Calculated properties

Ni3 O12 Rh4 Sr1 [Im-3, #204] / r2SCAN+U / NN Ni–O separation 1.93 Å / NN Rh–O separation 2.00 Å / NN Sr–O separation 2.68 Å
Ag5 Al6 Ca3 [Pmmn, #59] / r2SCAN meta-GGA / D(E_F) 0.38 per eV per atom
Al2 Au8 Cu3 [Cmmm, #65] / r2SCAN meta-GGA / 3d orbital population per Cu atom (occupied states) 9.8 / occupied Cu 3d band center relative to the Fermi level -2.51 eV / 5d orbital population per Au atom (occupied states) 9.7 / occupied Au 5d band center relative to the Fermi level -4.83 eV / 3p orbital population per Al atom (occupied states) 2.5 / occupied Al 3p band center relative to the Fermi level -4.27 eV
CuCoCrO4 [P4122] / HSE06 hybrid DFT / size of the largest magnetic moment inside any chromium atomic sphere 2.45 μB / size of the largest magnetic moment inside any cobalt atomic sphere 2.45 μB / size of the largest magnetic moment inside any copper atomic sphere 1.03 μB / size of the largest magnetic moment inside any oxygen atomic sphere 0.23 μB
Li2PtAl2 [R-3m] / r2SCAN meta-GGA / nearest-neighbour Li–Li distance 2.56 Å / NN Pt–Al separation 2.58 Å
Fe1 O6 Sc2 Sn1 [P1, #1] / HSE06 hybrid DFT / computed direct band gap 2.67 eV / computed band gap with SOC 2.67 eV
As1 Bi2 Sb1 Sc4 [P2/m, #10] / r2SCAN+rVV10 / mean imaginary part of the interband dielectric function from 800 to 2500 nm 13
MgHgTe2 [I-42d] / GW (G₀W₀@r2SCAN) / computed bandgap energy 1.92 eV
Ga3 Pd2 Pt1 Sc3 [P-62m, #189] / r2SCAN meta-GGA / CIE 1976 lightness 80 / a* coordinate in CIELAB color space -5 / b* value 11 / C* 12
Ag1 Ca3 Te8 Y3 [R-3m, #166] / r2SCAN+rVV10 / average Bader charge of Ag 0.27 e / average Bader charge of Ca 1.47 e / average Bader charge of Y 1.87 e / average Bader charge of Te -1.28 e
Fe1 Ga1 Ru2 [P4/mmm, #123] / r2SCAN meta-GGA / average volume per atom 13.2 Å³ per atom
Ba6As3S [P21/c] / r2SCAN+rVV10 / D(E_F) 0.33 per eV per atom